Formula, Space group, System, Theory, Remark, Energy of substitution [eV]
PdCuSn4, "Fmmm, #69", "silver on the copper site (Ag_Cu), 1 of 4 replaced", PBEsol, -, -0.2
zinc-blende ZnS, "F-43m, #216", "tellurium on the zinc site (Te_Zn), 1 of 16 replaced", r²SCAN+rVV10, -, 4.2
ordered Hf0.5Ti0.5Zn, "P4/mmm, #123", "niobium on the titanium site (Nb_Ti), 1 of 8 replaced", HSE06, doubtful: it includes the strain energy of another functional's geometry, 0.5
Mo4GaSe8, "I-4m2, #119", "sulfur on the selenium site (S_Se) (3-fold site), 1 of 16 replaced", r²SCAN+D3(BJ)-ATM, doubtful: it includes the strain energy of another functional's geometry, -0.8
FePd6In, "P4/mmm, #123", "manganese on the iron site (Mn_Fe), 1 of 4 replaced", r2SCAN, -, -0.9
Zr2InSn, "P4/mmm, #123", "lead on the indium site (Pb_In), 1 of 8 replaced", r2SCAN, -, 0.6
Ca2Pt6Si3, "P31m, #157", "arsenic on the silicon site (As_Si), 1 of 9 replaced", r²SCAN+D3(BJ)-ATM, -, 0.6
InGaSb2, Pm, "Ge substituting for Sb (site 5 of 6), 1 in 12", r²SCAN+D3(BJ)-ATM, -, 0.7
CoNi7Si2Ge2, "Pm, #6", "aluminum on the silicon site (Al_Si) (next to 10 Ni), 1 of 4 replaced", HSE06, -, 0.2
Ag2ZnGeTe4, "I-4, #82", "bismuth on the tellurium site (Bi_Te), 1 of 16 replaced", HSE06, doubtful: it includes the strain energy of another functional's geometry, 1.6
ordered Hg0.6Zn0.4Te, "Cm, #8", "bismuth on the tellurium site (Bi_Te) (site 4 of 5), 1 of 15 replaced", r2SCAN, -, 1.6
ScRhPtSn, "I-4m2, #119", "silver on the rhodium site (Ag_Rh), 1 of 8 replaced", HSE06, -, 1.9
ordered Sn0.5Ge0.5Te, "Pm, #6", "aluminum on the germanium site (Al_Ge) (site 2 of 2), 1 of 8 replaced", r²SCAN-L, doubtful: it includes the strain energy of another functional's geometry, -0.1
Ag3SbS2Se2, C2, "Br substituting for S, 1 in 8", r2SCAN, -, -0.3
ScPdGa4, "P2_1/m, #11", "silicon on the gallium site (Si_Ga) (5-fold site), 1 of 16 replaced", HSE06, -, 0.4
ScHfIr2, "P4/mmm, #123", "titanium on the scandium site (Ti_Sc), 1 of 8 replaced", r2SCAN, -, 0.8